Simulation summary

Sn2Ir in Fm-3m, chromium dopant on a tin site (CrSn), 1 out of 16 by r2SCAN → unit cell dimension a 6.337 Å, mean distance between the dopant and its 4 nearest neighbours 2.714 Å, relative variation of the volume per atom -1.165 %
In3S4 in P-1 by r2SCAN → unit cell dimension a 3.835 Å, b 6.549 Å, c-axis length 7.272 Å
Y8NSe3S3 in R-3m by r2SCAN → unit cell dimension a 7.805 Å, c-axis length 19.59 Å
SrLiP in P4/nmm by r2SCAN → unit cell dimension a 4.369 Å, c-axis length 6.837 Å
RhZr4Ge in I422 by r2SCAN → unit cell dimension a 6.602 Å, c-axis length 5.456 Å, calculated density 7.548 g/cm3, mean nearest-neighbour distance 2.798 Å, minimum atomic pair distance r_min 2.728 Å
Ti2WSiC4 in Pm, boron dopant on a carbon site (BC) (next to 1 Si, 2 Ti and 1 W), 1 out of 16 by r2SCAN → unit cell dimension a 5.743 Å, b 3.233 Å, c-axis length 10.71 Å, mean distance between the dopant and its 4 nearest neighbours 2.086 Å, relative variation of the volume per atom 0.677 %
Pb5SSe2Te2 in Cm by r2SCAN (remark: doubtful: the k-mesh, or the interpolation on it, may be too coarse) → unit cell dimension a 14.78 Å, b 4.439 Å, c-axis length 10.91 Å
Ruddlesden-Popper Cd2Rb3Cl7 by HSE06 → unit cell dimension a 5.260 Å, c-axis length 26.61 Å, calculated density 3.290 g/cm3, mean nearest-neighbour distance 2.805 Å, minimum atomic pair distance r_min 2.564 Å
RhV8 in I4/mmm by r2SCAN → unit cell dimension a 8.916 Å, c-axis length 2.988 Å
NiSrF4, film with its surfaces parallel to the (010) planes, ~7 Å thick, indexed on the ordered crystal's axes by PBEsol (remark: not the ground state) → unit cell dimension a 3.980 Å, b 5.569 Å, mean nearest-neighbour distance 2.048 Å, height difference Δz between the highest and lowest atoms 5.715 Å
BiNi2ZrSc4 in Fmmm, silver dopant on a bismuth site (AgBi), 1 out of 4 by r2SCAN → unit cell dimension a 9.713 Å, b 9.721 Å, c-axis length 13.75 Å, mean distance between the dopant and its 10 nearest neighbours 3.048 Å, relative variation of the volume per atom -0.939 %
CdCaRb2F6 in Fm-3m, mercury dopant on a cadmium site (HgCd), 1 out of 4 by r2SCAN → unit cell dimension a 8.896 Å, mean distance between the dopant and its 6 nearest neighbours 2.263 Å, relative variation of the volume per atom 1.104 %